First-principles data

compound & space group & case & method & remark & emission width at 0 K (electron capture at charge +1) [eV] & emission width at 0 K (hole capture at charge 0) [eV] \\
\hline
HfO2 & Pca21 & vacancy of O, on the O site with 4 Hf neighbours at a mean 2.18 Å, net spin 1 μB at charge +1 and 0 μB at charge 0, in a metastable form at charge +1 & HISS & such values missed their lab check & 0.49 & 0.50 \\